Simulation summary

Task: estimate the rev-vdW-DF2 result for TiI4 adsorbed on the N/Ti termination of TiN(100) (remark: an adsorbed state has a lower form, perhaps behind a barrier).
Answer: smallest bond length between I of the adsorbate and Ti of the surface 3.03 Å and max. Ti-I bond length (adsorbate) 2.69 Å